Calculated properties

- Ta2O5 (No. 225), (100) facet: r2SCAN ionization potential 7.30 eV
- InGa2AlO6 (P21/m), (100) surface: r2SCAN ionization potential 7.08 eV
- LiAgVO3(OH) (P21), (001) surface: r²SCAN+rVV10 ionization potential 5.78 eV
- Cd2P5 (No. 216), (110) facet: r2SCAN ionization potential 5.45 eV
- MgAl2SiP4 (No. 31), (010) facet: r2SCAN ionization potential 5.79 eV
- MnGa3O6 (No. 2), (001) facet: r2SCAN ionization potential 5.91 eV
- B6O3N4 (No. 176), (0001) facet: r2SCAN ionization potential 6.46 eV
- Ra3Ti2O7 (I4/mmm), (001) surface: r2SCAN ionization potential 3.03 eV